DFT results

Task: estimate the HSE06 on r2SCAN geometries result for an In atom (neighbours O at 2.07, 2.11, 2.12, 2.18 and 2.24 Å; H at 2.43 Å; nearest metal Zn at 3.05 Å; 2.43 Å from the defect) at interstitial H (charge 0; as H on metal; nearest metals Zn at 1.8 Å, In at 2.4 Å, Zn at 2.5 Å, In at 2.9 Å and Ga at 3.2 Å) in InGaZnO4 (amorphous, low density, 5.53 g/cm³) (remark: a learned potential made the glass; this form is never the stable one in HSE06).
Answer: site-projected s spin magnetisation (PAW sphere) -0.004 electrons, p spin population ρ_p inside the atom's PAW sphere -0.003 electrons and d component of the site-projected spin magnetisation (PAW sphere) 0.002 electrons